Q: What does r2SCAN give for Ru4IrCu3Al6 intermetallic (Amm2) ((001) biaxial strain, ε_∥ = +1.5%, ε_⊥ = 0)?
A: The density of states within about 0.4 eV of the Fermi level is 0.469 states/eV per atom, the energy relative to the unstrained cell is 8.371 meV/atom and the mean in-plane stress, positive in tension is 6.563 GPa.